{"compound": "tetragonal SrCoCdGa2", "space_group": "P4/mmm, tetragonal", "system": "in the SrCoZnGa2 lattice", "method": "TM", "net magnetic moment [μB/atom]": 0.04}